Computed values

- Mg2Cd2HgTe5 (Cm), -2% biaxial strain parallel to (001): HSE06 theoretical minimum direct band gap 1.744 eV
- CsLaCdTe3 (Cmcm), +1.5% strain along the [100] axis, no transverse cell relaxation: B3LYP theoretical bandgap energy 2.86 eV
- Ca3PbSn2O9 (P-3m1): r2SCAN formation energy from the elements -2.13 eV/atom
- PtN2 (Pa-3), +0.5% strain applied along the [001] axis: r2SCAN mean atomic volume 9.4 Å³ per atom